Computed values

With r²SCAN, we obtain for the Si-site vacancy in the interface region of SiO2 on a 4H-SiC(1-100) substrate (at a depth of 1.9 Å in the 4H-SiC from interface 1, site bound to 4 C) (remark: one site in one model; a metastable level in HSE06; the same calculation in HSE06 missed its lab check) a (-1/-2) charge transition level above the VBM of 4H-SiC of 2.04 eV.